## Cd₄MgZnN₄ in P4/mmm, No. 123, 1 + 1 superlattice
PBEsol results
density: 6.715 g/cm³
average nearest-neighbor distance: 2.094 Å
lattice parameter a: 3.379 Å
length of lattice vector c: 12.89 Å
average distance d_avg from Zn to the 2 nearest atoms: 1.834 Å
average distance d_avg from Mg to the 2 nearest atoms: 1.959 Å

## Cd2MgZnSeTe3 in Pmm2, 2 + 2 superlattice
PBE results
density: 4.995 g/cm³
average nearest-neighbor distance: 2.684 Å
lattice parameter a: 4.506 Å
lattice parameter b: 18.03 Å
length of lattice vector c: 6.354 Å
average distance d_avg from Zn to the 4 nearest atoms: 2.655 Å

## In₂GaAlAs₂P₂ in Cm, No. 8, 2 + 2 superlattice
PBEsol results
density: 4.648 g/cm³
average nearest-neighbor distance: 2.437 Å
lattice parameter a: 13.55 Å
lattice parameter b: 4.081 Å
length of lattice vector c: 7.061 Å
β (conventional cell): 100.1 degrees

## MgFeS2O8 in C2/m, 1 + 1 superlattice
PBE results
density: 3.213 g/cm³
average nearest-neighbor distance: 1.574 Å
lattice parameter a: 8.056 Å
lattice parameter b: 5.268 Å
length of lattice vector c: 6.635 Å
β (conventional cell): 91.59 degrees

## Mn₂FePdNi₄ in P4̄m2, No. 115, 1 + 1 superlattice
PBEsol results
density: 9.036 g/cm³
average nearest-neighbor distance: 2.510 Å
lattice parameter a: 3.569 Å
length of lattice vector c: 7.313 Å
average distance d_avg from Fe to the 12 nearest atoms: 2.527 Å
average distance d_avg from Pd to the 12 nearest atoms: 2.562 Å

## ordered Hf₀.₅Zr₀.₅O₂ in I4̄m2, No. 119, 1 + 1 superlattice
PBE results
density: 6.428 g/cm³
average nearest-neighbor distance: 2.075 Å
lattice parameter a: 4.018 Å
length of lattice vector c: 10.68 Å
average distance d_avg from Zr to the 6 nearest atoms: 2.110 Å
average distance d_avg from Hf to the 6 nearest atoms: 2.091 Å

## ordered Sn₀.₁₂₅Ge₀.₁₂₅Si₀.₇₅ in P3m1, No. 156, 1 + 1 superlattice
PBE results
density: 3.319 g/cm³
average nearest-neighbor distance: 2.410 Å
lattice parameter a: 3.973 Å
length of lattice vector c: 13.17 Å
average distance d_avg from Ge to the 4 nearest atoms: 2.436 Å
average distance d_avg from Sn to the 4 nearest atoms: 2.548 Å

## WMoSe₂S₂ in P6̄m2, No. 187, 2 + 2 superlattice
PBE+D3(BJ) results
density: 7.505 g/cm³
average nearest-neighbor distance: 2.469 Å
lattice parameter a: 3.214 Å
length of lattice vector c: 12.41 Å
average distance d_avg from S to the 3 nearest atoms: 2.414 Å
average distance d_avg from Se to the 3 nearest atoms: 2.525 Å

## ZrTiTa₂W₂ in Pmma, No. 51, 1 + 1 superlattice
PBEsol results
density: 13.67 g/cm³
average nearest-neighbor distance: 2.751 Å
lattice parameter a: 5.396 Å
lattice parameter b: 5.205 Å
length of lattice vector c: 7.515 Å
average distance d_avg from Ti to the 6 nearest atoms: 2.629 Å

## Fe₂CuPtNi₄ in P2/m, No. 10, 1 + 1 superlattice
PBE results
density: 10.44 g/cm³
average nearest-neighbor distance: 2.514 Å
lattice parameter a: 4.416 Å
lattice parameter b: 2.603 Å
length of lattice vector c: 8.488 Å
β (conventional cell): 99.31 degrees

## Ti2Ta2CN in Cmmm, 1 + 1 superlattice
PBE results
density: 10.06 g/cm³
average nearest-neighbor distance: 2.102 Å
lattice parameter a: 7.065 Å
lattice parameter b: 7.247 Å
length of lattice vector c: 3.118 Å
average distance d_avg from N to the 6 nearest atoms: 2.146 Å

## HfScN₂ in P4/mmm, No. 123, 3 + 3 superlattice
LDA results
density: 9.490 g/cm³
average nearest-neighbor distance: 2.186 Å
lattice parameter a: 3.145 Å
length of lattice vector c: 13.35 Å
average distance d_avg from Sc to the 6 nearest atoms: 2.224 Å
average distance d_avg from Hf to the 6 nearest atoms: 2.225 Å

## MgZnTe2 in P-4m2
PBEsol results
density: 4.676 g/cm³
average nearest-neighbor distance: 2.680 Å
lattice parameter a: 4.401 Å
length of lattice vector c: 6.324 Å
average distance d_avg from Zn to the 4 nearest atoms: 2.650 Å

## ordered Al₀.₅Ga₀.₅N in P4̄m2, No. 115, 3 + 3 superlattice
r²SCAN results
density: 4.753 g/cm³
average nearest-neighbor distance: 1.914 Å
lattice parameter a: 3.137 Å
length of lattice vector c: 13.28 Å
average distance d_avg from Al to the 4 nearest atoms: 1.898 Å
average distance d_avg from Ga to the 4 nearest atoms: 1.942 Å

## In₂AlGaN₂As₂ in Pmm2, No. 25, 1 + 1 superlattice
PBE results
density: 5.480 g/cm³
average nearest-neighbor distance: 2.183 Å
lattice parameter a: 3.509 Å
lattice parameter b: 3.941 Å
length of lattice vector c: 11.05 Å
average distance d_avg from Ga to the 2 nearest atoms: 2.038 Å

## ordered In₀.₅Al₀.₅As in Pmc2₁, No. 26
PBEsol results
density: 4.782 g/cm³
average nearest-neighbor distance: 2.499 Å
lattice parameter a: 4.143 Å
lattice parameter b: 7.171 Å
length of lattice vector c: 6.816 Å
average distance d_avg from In to the 4 nearest atoms: 2.621 Å

## Hg₂Zn₂SeSTe₂ in P3m1, No. 156, 1 + 1 superlattice
PBEsol results
density: 6.779 g/cm³
average nearest-neighbor distance: 2.501 Å
lattice parameter a: 4.268 Å
length of lattice vector c: 13.95 Å
average distance d_avg from Se to the 4 nearest atoms: 2.603 Å
average distance d_avg from S to the 4 nearest atoms: 2.528 Å

## CdSeO₄ in Cmcm, No. 63
PBE results
density: 4.634 g/cm³
average nearest-neighbor distance: 1.775 Å
lattice parameter a: 5.706 Å
lattice parameter b: 8.692 Å
length of lattice vector c: 7.382 Å
average distance d_avg from Se to the 4 nearest atoms: 1.680 Å

## ordered Sn₀.₅Ge₀.₅Se₂ in P3̄m1, No. 164, 1 + 1 superlattice
PBE+D3(BJ) results
density: 5.909 g/cm³
average nearest-neighbor distance: 2.657 Å
lattice parameter a: 3.731 Å
length of lattice vector c: 11.82 Å
average distance d_avg from Sn to the 6 nearest atoms: 2.703 Å
average distance d_avg from Ge to the 6 nearest atoms: 2.611 Å

## HfZrGeSiS₂ in P4̄m2, No. 115, 2 + 2 superlattice
PBEsol results
density: 7.206 g/cm³
average nearest-neighbor distance: 2.604 Å
lattice parameter a: 3.550 Å
length of lattice vector c: 15.89 Å
average distance d_avg from Zr to the 9 nearest atoms: 2.739 Å
average distance d_avg from Hf to the 9 nearest atoms: 2.722 Å

## NiPd in P6̄m2, No. 187, 3 + 3 superlattice
PBE results
density: 10.26 g/cm³
average nearest-neighbor distance: 2.550 Å
lattice parameter a: 2.688 Å
length of lattice vector c: 12.81 Å
average distance d_avg from Ni to the 12 nearest atoms: 2.599 Å
average distance d_avg from Pd to the 12 nearest atoms: 2.731 Å

## ordered Hf₀.₅Ti₀.₅Si in P2₁/m, No. 11
r²SCAN results
density: 7.376 g/cm³
average nearest-neighbor distance: 2.524 Å
lattice parameter a: 5.120 Å
lattice parameter b: 3.699 Å
length of lattice vector c: 6.718 Å
β (conventional cell): 90.95 degrees

## NbWS₂Se₂ in Pm, No. 6
r2SCAN+D3(BJ) results
density: 6.909 g/cm³
average nearest-neighbor distance: 2.459 Å
lattice parameter a: 5.749 Å
lattice parameter b: 3.320 Å
length of lattice vector c: 6.522 Å
β (conventional cell): 105.6 degrees

## Mg2ZnCdO4 in P-4m2, 1 + 1 superlattice
PBEsol results
density: 4.691 g/cm³
average nearest-neighbor distance: 2.004 Å
lattice parameter a: 3.320 Å
length of lattice vector c: 9.328 Å
average distance d_avg from Zn to the 4 nearest atoms: 1.987 Å
average distance d_avg from Cd to the 4 nearest atoms: 2.189 Å